Relaxed structures from a DFT study of these cases:
- an O vacancy with added S near the interface of amorphous HfO2 on amorphous InGaZnO4
- an O vacancy near the interface of amorphous HfO2 on amorphous InGaZnO4

They can include metastable forms and reference structures, such as a clean host or a free molecule. Learned potentials proposed many of the starting structures, and made any amorphous part.

A periodic cell (Ga20Hf40In20O159SZn20, charge +2), relaxed in r2SCAN:
260
Lattice="11 0 0 0 11 0 0 0 26.3517" pbc="T T T"
O 7.879 0.992 0.031
O 6.074 8.362 0.08
In 1.726 9.299 0.251
O 4.341 5.703 0.439
O 5.168 0.068 0.475
Ga 0.866 4.337 0.733
O 3.446 8.257 0.7
In 9.487 2.194 0.895
O 10.379 5.596 0.931
Zn 5.251 2.018 1.008
O 0.223 7.961 1.116
O 7.613 9.76 1.545
Zn 6.996 7.5 1.611
O 7.187 5.421 1.698
O 0.751 10.299 1.844
In 1.887 1.043 1.939
In 4.846 9.569 1.859
In 9.701 9.588 1.869
O 0.774 2.85 1.999
O 1.849 5.366 1.994
Zn 7.28 0.588 2.072
O 3.676 2.145 2.196
O 6.68 2.43 2.304
Ga 8.989 5.518 2.289
In 3.64 6.591 2.268
O 8.815 7.471 2.286
Ga 0.652 6.766 2.474
O 9.276 0.84 2.619
O 9.239 3.663 2.669
O 5.379 7.748 2.783
O 3.205 10.438 2.85
Zn 2.952 3.758 2.906
Zn 6.203 4.194 2.916
O 1.98 7.826 3.144
O 5.857 10.877 3.4
O 4.512 4.869 3.455
Ga 1.608 9.613 3.595
Zn 4.23 0.934 3.727
O 10.467 5.944 3.665
In 0.126 3.862 3.804
Zn 8.161 2.452 3.854
O 10.37 9.316 3.927
O 1.251 0.628 4.1
O 7.704 6.02 4.502
In 9.165 7.633 4.526
In 10.22 0.408 4.595
O 2.016 4.013 4.601
In 5.828 7.227 4.763
Ga 6.869 10.412 4.838
O 3.708 6.834 4.93
O 6.77 3.312 4.982
O 7.336 8.688 4.976
O 8.197 0.722 5.213
O 10.238 2.642 5.207
O 3.755 1.747 5.394
In 3.684 4.818 5.546
O 2.089 9.443 5.452
Ga 7.299 4.837 5.856
In 2.052 0.639 6.105
Zn 5.444 2.191 6.058
Ga 3.037 8.018 6.123
O 6.009 0.124 6.316
O 5.679 5.63 6.303
O 9.966 7.558 6.476
O 10.999 10.767 6.491
O 4.803 8.49 6.688
Zn 0.45 8.824 6.772
Ga 10.678 3.074 6.948
Ga 7.764 1.016 7.082
O 0.117 4.788 7.422
O 8.376 4.931 7.354
O 1.876 7.441 7.413
Ga 4.924 10.162 7.456
O 1.042 1.948 7.635
O 3.329 4.479 7.572
Ga 9.811 6.122 7.563
O 6.491 2.297 7.67
Zn 5.605 6.984 7.712
O 3.193 10.745 7.72
O 9.224 2.201 7.764
Zn 1.792 5.611 8.068
O 8.496 10.643 8.075
In 10.452 0.418 8.422
O 7.229 7.294 8.694
O 0.681 9.58 8.843
In 7.821 3.513 8.876
O 5.795 10.432 9.023
Zn 2.05 2.305 9.21
Ga 4.24 4.556 9.246
O 4.52 6.479 9.215
In 7.59 9.222 9.238
O 10.291 6.703 9.309
Ga 2.46 10.05 9.291
Zn 5.504 1.371 9.453
O 3.974 2.7 9.61
O 6.128 4.529 9.991
Ga 10.953 8.355 10.03
O 2.444 5.386 10.099
O 3.681 8.954 10.117
O 7.171 2.009 10.228
O 2.226 0.52 10.323
O 10.179 0.971 10.385
In 6.336 6.639 10.549
Ga 3.181 7.149 10.502
O 9.04 4.012 10.563
O 9.338 9.072 10.57
Ga 9.663 5.731 10.755
O 1.347 2.789 10.999
O 1.417 7.874 11.059
O 6.566 8.792 11.109
In 8.363 0.715 11.242
Ga 4.977 9.801 11.252
O 5.1 0.636 11.363
Zn 0.701 0.626 11.56
In 3.465 1.877 11.618
Zn 6.828 3.435 11.636
Ga 1.743 4.454 11.635
O 8.211 6.457 11.618
O 4.55 6.763 11.823
O 0.031 5.263 11.91
O 3.49 3.951 12.244
In 9.958 3.278 12.396
In 8.574 8.476 12.472
O 0.429 9.979 12.609
O 8.002 2.25 12.781
Ga 4.471 5.312 12.886
Ga 1.113 8.309 12.935
O 8.137 10.562 12.913
O 4.38 9.38 12.979
O 6.235 4.609 13.114
O 10.757 1.55 13.184
O 2.67 1.065 13.364
O 10.427 7.526 13.37
O 2.077 6.726 13.493
O 1.119 3.939 13.635
Zn 7.836 5.829 13.657
O 7.343 7.659 13.902
Zn 5.67 8.398 13.889
Zn 10.241 10.691 13.884
O 9.398 4.624 13.996
Hf 0.257 5.784 14.142
Zn 3.27 10.369 14.15
Hf 7.429 1.037 14.408
Hf 1.367 2.121 14.448
O 5.62 2.232 14.665
O 4.348 5.57 14.747
O 1.951 8.865 14.804
Hf 5.737 4.172 15.241
O 8.9 10.876 15.302
Hf 3.087 7.179 15.361
O 0.619 0.319 15.516
O 6.072 10.896 15.498
O 8.331 2.374 15.649
O 4.853 8.255 15.725
O 7.328 5.234 15.779
O 2.749 2.628 15.88
O 10.974 2.776 15.914
O 1.675 5.744 15.852
O 10.199 6.005 15.945
Hf 9.286 4.191 16.15
O 3.318 10.841 16.056
Hf 4.524 1.401 16.285
Hf 9.896 1.118 16.518
Hf 1.353 9.769 16.657
O 7.538 8.016 16.843
Hf 6.087 9.445 16.88
O 5.239 3.462 16.995
O 10.863 8.265 17.096
O 2.469 7.855 17.234
Hf 1.697 3.31 17.534
Hf 0.608 6.399 17.474
O 10.867 4.315 17.669
Hf 7.182 6.2 17.738
O 10.401 10.596 17.77
O 5.615 1.009 17.928
O 8.369 4.552 17.939
O 5.156 6.556 18.014
Hf 9.123 8.784 18.094
O 9.263 1.938 18.268
O 7.686 10.235 18.26
O 3.314 2.262 18.375
O 2.226 10.278 18.357
O 2.047 5.124 18.598
O 5.123 9.509 18.642
O 0.878 1.942 18.707
Hf 5.183 2.822 19.013
O 8.231 7.186 19.118
Hf 3.35 8.565 19.126
Hf 9.784 3.699 19.332
S 5.202 5.418 19.263
O 10.518 6.088 19.346
Hf 9.787 0.42 19.634
Hf 2.477 0.833 19.706
O 1.53 7.762 19.726
Hf 6.302 0.052 19.779
O 9.997 9.148 19.884
O 6.883 2.199 19.978
O 4.517 1.152 20.336
Hf 1.297 5.764 20.405
O 8.502 4.643 20.561
O 0.565 0.206 20.686
O 2.897 9.927 20.654
O 8.148 10.966 20.741
O 9.722 2.117 20.775
O 0.331 4.04 20.762
O 4.139 7.657 20.764
O 4.973 3.716 20.925
Hf 9.192 6.539 20.966
Hf 0.702 9.118 21.137
O 2.309 2.177 21.32
O 5.968 9.913 21.507
Hf 7.144 3.476 21.618
Hf 4.567 5.831 21.841
O 0.084 7.023 21.768
O 7.902 7.818 21.802
Hf 0.394 2.224 21.882
O 2.461 5.86 22.019
O 6.501 5.323 22.237
Hf 4.114 9.221 22.322
Hf 4.11 2.257 22.36
Hf 7.918 9.747 22.379
O 2.049 8.647 22.634
O 10.097 9.539 22.551
O 3.963 0.211 22.858
O 6.09 2.242 22.888
O 8.981 5.734 22.899
O 5.063 7.405 23.143
O 8.468 3.058 23.176
O 4.085 4.255 23.209
O 0.648 0.792 23.452
O 0.307 3.351 23.53
Hf 1.456 6.941 23.519
Hf 7.27 6.727 23.597
O 8.546 0.157 23.929
O 7.331 8.743 24.101
O 3.267 2.104 24.32
Hf 9.629 4.376 24.332
Hf 10.391 10.42 24.394
O 3.924 9.252 24.543
O 6.118 0.232 24.567
Hf 7.296 1.952 24.574
O 0.048 5.982 24.644
O 2.936 6.322 24.676
Hf 4.116 0.223 24.92
O 5.873 5.799 24.877
O 0.589 8.586 24.891
Hf 1.184 2.045 25.031
Hf 3.999 4.31 25.208
O 8.447 6.273 25.312
Hf 4.551 7.384 25.393
O 5.567 3.022 25.703
O 8.255 3.516 25.659
Hf 7.261 9.99 25.808
O 10.766 0.797 25.9
O 10.738 3.342 25.935
Hf 10.119 7.242 25.916
O 9.295 9.249 25.904
O 2.251 3.677 26.012
O 2.36 0.38 26.122
Zn 6.907 4.835 26.239

A periodic cell (Ga20Hf40In20O159SZn20, charge +3, net moment 1 μB), relaxed in r2SCAN:
260
Lattice="11 0 0 0 11 0 0 0 26.3517" pbc="T T T"
O 7.843 1.007 0.035
O 6.05 8.353 0.085
In 1.714 9.278 0.264
O 5.154 0.054 0.45
O 4.341 5.686 0.429
Ga 0.834 4.325 0.736
O 3.438 8.241 0.687
In 9.467 2.18 0.907
O 10.32 5.556 0.891
Zn 5.225 1.998 1.015
O 0.23 7.918 1.117
O 7.585 9.762 1.532
Zn 6.984 7.524 1.628
O 7.168 5.437 1.707
In 4.834 9.562 1.846
O 0.731 10.279 1.844
In 1.86 1.033 1.924
In 9.679 9.584 1.873
O 0.738 2.837 1.993
O 1.826 5.359 1.986
Zn 7.258 0.583 2.075
O 3.646 2.139 2.188
O 6.652 2.424 2.304
Ga 8.973 5.511 2.29
In 3.634 6.58 2.256
O 8.814 7.473 2.264
Ga 0.662 6.769 2.501
O 9.258 0.825 2.618
O 9.215 3.654 2.674
O 5.36 7.745 2.786
O 3.191 10.435 2.829
Zn 2.937 3.751 2.907
Zn 6.188 4.19 2.91
O 1.992 7.826 3.151
O 4.496 4.866 3.447
O 5.837 10.871 3.399
Ga 1.607 9.613 3.596
Zn 4.207 0.928 3.721
O 10.454 5.936 3.651
In 0.111 3.852 3.802
Zn 8.141 2.44 3.855
O 10.357 9.308 3.928
O 1.245 0.615 4.095
O 7.699 6.016 4.488
In 9.152 7.632 4.521
In 10.214 0.401 4.595
O 2.002 4.009 4.598
In 5.812 7.219 4.762
Ga 6.855 10.406 4.833
O 3.695 6.82 4.945
O 6.758 3.306 4.979
O 7.323 8.681 4.967
O 8.188 0.714 5.207
O 10.24 2.628 5.207
O 3.748 1.745 5.391
In 3.677 4.803 5.545
O 2.085 9.437 5.456
Ga 7.298 4.833 5.844
In 2.049 0.635 6.104
Zn 5.44 2.18 6.054
Ga 3.031 8.011 6.131
O 6.01 0.115 6.322
O 5.678 5.62 6.297
O 9.97 7.557 6.462
O 10.995 10.771 6.492
O 4.8 8.48 6.69
Zn 0.446 8.829 6.758
Ga 10.688 3.067 6.943
Ga 7.769 1.008 7.073
O 8.386 4.925 7.334
O 0.128 4.783 7.412
O 1.874 7.448 7.434
Ga 9.822 6.114 7.538
Ga 4.926 10.15 7.457
O 1.045 1.941 7.647
O 3.333 4.473 7.577
O 6.492 2.285 7.668
Zn 5.607 6.974 7.703
O 3.2 10.745 7.719
O 9.229 2.193 7.753
Zn 1.799 5.609 8.064
O 8.502 10.647 8.087
In 10.454 0.429 8.428
O 7.24 7.282 8.677
O 0.688 9.604 8.845
In 7.834 3.507 8.857
O 5.8 10.409 9.03
Zn 2.068 2.297 9.213
Ga 4.254 4.535 9.245
O 4.546 6.462 9.224
In 7.606 9.203 9.224
O 10.308 6.706 9.281
Ga 2.471 10.043 9.284
Zn 5.532 1.366 9.423
O 3.986 2.678 9.603
O 6.146 4.505 9.985
Ga 10.963 8.35 9.998
O 2.472 5.373 10.105
O 3.698 8.939 10.095
O 7.201 1.992 10.213
O 2.273 0.513 10.335
O 10.179 0.984 10.404
O 9.086 4.005 10.509
In 6.366 6.613 10.527
Ga 3.207 7.14 10.492
O 9.355 9.073 10.566
Ga 9.701 5.72 10.721
O 1.313 2.776 11
O 1.433 7.868 11.024
O 6.59 8.779 11.112
In 8.351 0.665 11.232
Ga 4.997 9.8 11.211
O 5.174 0.625 11.356
Zn 0.726 0.632 11.532
In 3.523 1.827 11.617
Zn 6.855 3.388 11.625
Ga 1.779 4.429 11.629
O 8.244 6.438 11.583
O 4.587 6.752 11.843
O 0.062 5.257 11.884
O 3.544 3.903 12.182
In 10.029 3.223 12.29
In 8.59 8.458 12.469
O 0.535 10.009 12.614
O 8.076 2.232 12.754
Ga 4.511 5.255 12.852
Ga 1.139 8.319 12.88
O 4.371 9.364 12.932
O 8.248 10.546 12.943
O 6.264 4.566 13.094
O 10.851 1.559 13.207
O 10.453 7.543 13.321
O 2.794 1.054 13.416
O 2.08 6.763 13.478
O 1.235 3.98 13.599
Zn 7.879 5.771 13.567
Zn 5.643 8.24 13.674
O 9.469 4.59 13.94
O 7.342 7.594 13.863
Zn 10.329 10.694 13.867
Hf 0.26 5.786 14.086
Zn 3.316 10.338 14.186
Hf 7.581 1.042 14.432
Hf 1.46 2.157 14.414
O 5.735 2.256 14.724
O 4.321 5.512 14.708
O 1.975 8.895 14.85
Hf 5.759 4.191 15.241
Hf 3.041 7.139 15.32
O 9.092 10.922 15.321
O 6.286 10.939 15.519
O 0.808 0.36 15.607
O 4.852 8.093 15.593
O 8.47 2.387 15.653
O 7.378 5.269 15.66
O 2.864 2.605 15.853
O 0.109 2.828 15.892
O 1.675 5.711 15.851
O 10.208 6.067 15.884
Hf 9.359 4.208 16.086
O 3.784 10.645 16.12
Hf 4.621 1.457 16.321
Hf 10.055 1.17 16.556
Hf 5.717 9.486 16.707
Hf 1.294 9.707 16.706
O 7.44 8.28 16.854
O 5.293 3.55 17.045
O 10.819 8.294 17.117
O 2.47 7.852 17.241
Hf 1.771 3.378 17.476
Hf 0.601 6.428 17.466
Hf 7.315 6.353 17.498
O 10.92 4.373 17.602
O 8.429 4.682 17.831
O 10.439 10.644 17.838
O 5.677 1.046 17.972
O 5.365 6.472 18.128
Hf 9.075 8.93 18.105
O 9.299 2.035 18.253
O 3.35 2.235 18.309
O 2.235 10.338 18.317
O 2.092 5.172 18.594
O 7.886 10.488 18.563
O 0.913 2.064 18.664
O 5.129 9.507 18.651
O 8.276 7.219 19.007
Hf 5.184 2.84 19.052
Hf 3.29 8.636 19.182
Hf 9.835 3.801 19.272
O 10.538 6.072 19.316
S 5.284 5.431 19.364
Hf 9.565 0.501 19.662
Hf 2.416 0.902 19.679
O 1.465 7.817 19.72
Hf 6.266 0.053 19.853
O 9.899 9.117 19.945
O 6.836 2.307 20.087
O 4.491 1.189 20.353
O 8.466 4.734 20.409
Hf 1.306 5.797 20.407
O 0.421 0.263 20.634
O 4.455 3.854 20.726
O 0.341 4.063 20.743
O 2.828 9.991 20.66
O 9.58 2.263 20.79
O 4.053 7.649 20.761
Hf 9.187 6.584 20.898
O 8.056 0.114 20.975
Hf 0.613 9.182 21.143
O 2.236 2.121 21.356
O 5.922 9.846 21.504
Hf 7.485 3.436 21.691
O 0.038 7.019 21.762
O 7.868 7.771 21.799
Hf 0.319 2.248 21.89
Hf 4.492 5.791 21.893
O 2.404 5.874 22.057
O 6.439 5.191 22.156
Hf 4.082 2.278 22.337
Hf 4.062 9.223 22.333
Hf 7.884 9.709 22.435
O 1.99 8.675 22.623
O 10.053 9.513 22.581
O 3.967 0.219 22.843
O 6.098 2.384 22.828
O 8.895 5.548 22.802
O 5.045 7.379 23.132
O 4.05 4.242 23.222
O 8.604 2.875 23.282
O 0.564 0.797 23.441
O 0.337 3.378 23.532
Hf 7.226 6.653 23.534
Hf 1.414 6.968 23.529
O 8.489 0.039 24.021
O 7.268 8.667 24.113
O 3.221 2.087 24.29
Hf 9.623 4.38 24.381
Hf 10.365 10.401 24.43
O 6.086 0.247 24.534
O 3.909 9.247 24.519
Hf 7.22 1.973 24.614
O 0.004 5.993 24.627
O 2.905 6.341 24.681
O 5.841 5.765 24.846
Hf 4.086 0.227 24.909
O 0.56 8.582 24.91
Hf 1.157 2.035 25.013
Hf 3.969 4.301 25.225
O 8.437 6.25 25.231
Hf 4.545 7.383 25.375
O 5.509 2.972 25.684
O 8.191 3.553 25.667
Hf 7.24 9.987 25.79
O 10.749 0.78 25.917
O 10.705 3.314 25.93
Hf 10.085 7.234 25.933
O 9.266 9.217 25.933
O 2.219 3.666 26.013
O 2.338 0.364 26.11
Zn 6.894 4.897 26.245

A periodic cell (Ga20Hf40In20O159SZn20, charge +3, net moment 1 μB), relaxed in r2SCAN:
260
Lattice="11 0 0 0 11 0 0 0 26.3517" pbc="T T T"
O 7.86 0.985 0.022
O 6.068 8.333 0.06
In 1.713 9.268 0.268
O 4.354 5.675 0.427
O 5.154 0.042 0.453
Ga 0.836 4.314 0.742
O 3.446 8.234 0.68
In 9.466 2.166 0.918
O 10.315 5.541 0.877
Zn 5.226 1.989 1.02
O 0.226 7.91 1.115
O 7.586 9.75 1.518
Zn 6.987 7.511 1.619
O 7.168 5.423 1.706
O 0.731 10.271 1.844
In 1.861 1.024 1.939
In 4.832 9.557 1.852
In 9.678 9.575 1.874
O 0.749 2.833 2.005
O 1.828 5.36 1.978
Zn 7.259 0.569 2.073
O 3.65 2.129 2.194
O 6.665 2.414 2.297
Ga 8.976 5.5 2.28
In 3.639 6.57 2.255
O 8.815 7.463 2.257
Ga 0.665 6.764 2.502
O 9.259 0.804 2.616
O 9.217 3.643 2.676
O 5.365 7.739 2.777
O 3.189 10.428 2.836
Zn 2.935 3.741 2.912
Zn 6.191 4.178 2.921
O 1.994 7.824 3.143
O 4.494 4.859 3.444
O 5.837 10.865 3.397
O 10.453 5.928 3.643
Ga 1.6 9.605 3.602
Zn 4.207 0.917 3.731
In 0.107 3.846 3.812
Zn 8.139 2.437 3.866
O 10.358 9.298 3.927
O 1.236 0.611 4.097
O 7.696 6.014 4.495
In 9.152 7.622 4.523
In 10.207 0.391 4.602
O 2 4.016 4.597
In 5.814 7.223 4.761
Ga 6.852 10.407 4.837
O 3.696 6.826 4.936
O 6.745 3.31 4.976
O 7.325 8.682 4.958
O 8.181 0.72 5.206
O 10.226 2.625 5.212
O 3.737 1.738 5.393
In 3.673 4.812 5.546
O 2.08 9.435 5.456
Ga 7.288 4.832 5.851
In 2.038 0.629 6.111
Zn 5.424 2.184 6.063
Ga 3.03 8.012 6.13
O 5.998 0.121 6.315
O 5.67 5.626 6.297
O 9.963 7.549 6.467
O 10.987 10.763 6.495
O 4.798 8.488 6.684
Zn 0.441 8.821 6.772
Ga 10.667 3.066 6.952
Ga 7.754 1.013 7.079
O 8.367 4.924 7.348
O 0.11 4.782 7.415
O 1.869 7.441 7.423
Ga 4.917 10.157 7.457
O 1.028 1.939 7.644
O 3.321 4.469 7.571
Ga 9.803 6.114 7.553
O 6.479 2.292 7.671
Zn 5.604 6.982 7.704
O 3.187 10.739 7.725
O 9.211 2.196 7.766
Zn 1.785 5.605 8.061
O 8.491 10.639 8.068
In 10.439 0.419 8.432
O 7.226 7.292 8.689
O 0.678 9.593 8.844
In 7.81 3.51 8.874
O 5.793 10.428 9.022
Zn 2.047 2.303 9.209
Ga 4.236 4.552 9.242
O 4.518 6.477 9.206
In 7.587 9.219 9.23
O 10.286 6.702 9.296
Ga 2.459 10.047 9.299
Zn 5.5 1.362 9.448
O 3.969 2.693 9.61
O 6.121 4.523 9.993
Ga 10.946 8.352 10.009
O 2.448 5.38 10.093
O 3.683 8.956 10.135
O 7.16 2.008 10.235
O 2.229 0.522 10.329
O 10.15 0.98 10.402
O 9.048 4.01 10.545
In 6.334 6.636 10.538
Ga 3.185 7.146 10.492
O 9.337 9.074 10.566
Ga 9.668 5.729 10.742
O 1.323 2.786 11.002
O 1.416 7.881 11.034
O 6.577 8.793 11.114
In 8.33 0.699 11.254
Ga 4.982 9.79 11.269
O 5.112 0.624 11.378
Zn 0.692 0.635 11.549
In 3.473 1.866 11.611
Zn 6.808 3.418 11.642
Ga 1.751 4.449 11.622
O 8.21 6.445 11.606
O 4.554 6.756 11.815
O 0.042 5.267 11.894
O 3.497 3.942 12.232
In 9.969 3.259 12.344
In 8.568 8.468 12.461
O 0.456 10.009 12.623
O 7.991 2.239 12.797
Ga 4.48 5.302 12.876
Ga 1.12 8.333 12.897
O 8.165 10.558 12.943
O 4.405 9.368 13.009
O 6.224 4.58 13.13
O 10.771 1.566 13.198
O 10.437 7.545 13.33
O 2.696 1.076 13.374
O 2.087 6.766 13.474
O 1.153 3.966 13.63
Zn 7.831 5.801 13.609
O 7.359 7.636 13.9
Zn 5.699 8.39 13.914
Zn 10.226 10.704 13.87
O 9.428 4.623 13.957
Hf 0.275 5.815 14.099
Zn 3.296 10.392 14.15
Hf 7.439 1.047 14.444
Hf 1.386 2.148 14.429
O 4.35 5.594 14.737
O 5.63 2.253 14.786
O 1.977 8.896 14.808
Hf 5.713 4.192 15.281
Hf 3.096 7.209 15.336
O 8.915 10.884 15.329
O 0.641 0.339 15.538
O 6.087 10.9 15.534
O 8.368 2.382 15.656
O 7.351 5.239 15.71
O 1.707 5.777 15.837
O 4.89 8.231 15.771
O 2.794 2.678 15.851
O 0.006 2.779 15.904
O 10.225 6.048 15.904
Hf 9.361 4.194 16.068
O 3.351 10.842 16.076
Hf 4.489 1.419 16.373
Hf 9.919 1.132 16.525
Hf 1.377 9.791 16.642
O 7.591 8.08 16.806
Hf 6.089 9.465 16.898
O 5.244 3.646 17.122
O 10.887 8.307 17.085
O 2.497 7.869 17.24
Hf 1.769 3.373 17.514
Hf 0.642 6.443 17.451
O 10.952 4.366 17.596
Hf 7.32 6.222 17.6
O 8.472 4.596 17.848
O 10.386 10.641 17.82
O 5.667 1.071 17.98
Hf 9.151 8.844 18.083
O 5.305 6.617 18.195
O 9.28 1.974 18.279
O 3.35 2.174 18.283
O 7.679 10.257 18.327
O 2.196 10.319 18.365
O 2.131 5.155 18.597
O 5.098 9.544 18.657
O 0.905 2.095 18.762
O 8.317 7.179 19.043
Hf 5.173 2.86 19.076
Hf 3.305 8.608 19.142
Hf 9.888 3.738 19.264
O 10.571 6.062 19.315
S 5.563 5.628 19.437
Hf 9.699 0.461 19.668
Hf 2.438 0.874 19.715
O 1.48 7.797 19.716
Hf 6.263 0.052 19.814
O 9.938 9.169 19.911
O 6.829 2.317 20.098
O 4.498 1.187 20.36
O 8.523 4.673 20.409
Hf 1.334 5.782 20.399
O 0.489 0.242 20.665
O 4.423 3.858 20.703
O 4.047 7.611 20.742
O 2.859 9.96 20.667
O 8.087 0.024 20.811
O 9.63 2.209 20.806
O 0.35 4.069 20.774
Hf 9.219 6.519 20.912
Hf 0.658 9.146 21.143
O 2.263 2.117 21.38
O 5.942 9.851 21.488
Hf 7.514 3.425 21.702
O 0.056 7.017 21.764
O 7.908 7.744 21.787
Hf 0.352 2.259 21.916
Hf 4.49 5.77 21.886
O 6.451 5.169 22.129
O 2.409 5.855 22.068
Hf 4.105 2.266 22.35
Hf 4.083 9.209 22.321
Hf 7.909 9.689 22.388
O 2.013 8.655 22.63
O 10.073 9.515 22.554
O 3.981 0.204 22.843
O 6.121 2.37 22.832
O 8.895 5.508 22.804
O 5.059 7.36 23.117
O 4.069 4.225 23.222
O 8.631 2.854 23.295
O 0.582 0.791 23.45
Hf 7.232 6.644 23.529
Hf 1.425 6.95 23.536
O 0.358 3.377 23.557
O 8.491 0.032 23.975
O 7.282 8.666 24.073
O 3.242 2.075 24.302
Hf 9.631 4.367 24.402
Hf 10.366 10.393 24.416
O 6.09 0.244 24.542
O 3.926 9.227 24.51
Hf 7.234 1.96 24.618
O 0.009 5.982 24.628
O 2.916 6.317 24.683
O 5.85 5.752 24.835
Hf 4.091 0.206 24.912
O 0.564 8.573 24.905
Hf 1.167 2.013 25.032
Hf 3.97 4.288 25.227
O 8.442 6.248 25.217
Hf 4.554 7.369 25.372
O 5.524 2.978 25.697
O 8.196 3.543 25.676
Hf 7.245 9.969 25.774
O 10.75 0.756 25.914
O 10.71 3.288 25.944
Hf 10.086 7.229 25.928
O 9.265 9.208 25.912
O 2.224 3.653 26.021
O 2.343 0.351 26.113
Zn 6.868 4.863 26.253
